DFT results

HfCuSi (P63/mmc) by r²SCAN+rVV10 => density of states N(E) averaged over approximately E_F ± 0.2 eV 0.334 states/eV per atom
C14H14N4O4 (P-1, No. 2), +3% (100) biaxial strain by GAM (remark: doubtful) => m_e* 6.56 m_e
Co2 Mo1 Ni1 O6 (R3, No. 146) by DFT (PBEsol) => mass density 6.459 g cm⁻³, nearest-neighbor distance averaged over all atoms 1.910 Å, lattice parameter along the a axis 4.848 Å, unit cell dimension c 13.96 Å, Co-site bond length averaged over the 6 nearest neighbours 1.973 Å
Au3 In2 Pd2 (C2/m, No. 12) by MACE-MPA-0 (machine-learned potential) => E_f -0.30 eV per atom
Ta5Hf3 (P4/mmm) by r2SCAN meta-GGA => mass density 15.25 g cm⁻³, nearest-neighbor distance averaged over all atoms 2.880 Å, lattice parameter along the a axis 3.382 Å, unit cell dimension c 13.71 Å, Hf-site bond length averaged over the 8 nearest neighbours 3.004 Å
Ca1 Cu4 Sb2 (P42/mnm, No. 136) by OFR2 (remark: doubtful: it includes the strain energy of another functional's geometry) => E_f -0.23 eV per atom
Cd1 Mg2 O5 Zn2 (I-4m2, No. 119) by B3PW91 => calculated E_g (direct) 3.012 eV
Au10 Co2 In1 Sn3 (Cm, No. 8), spin-polarized, FM by DFT (PBEsol) => magnetization M 0.15 Bohr magnetons per atom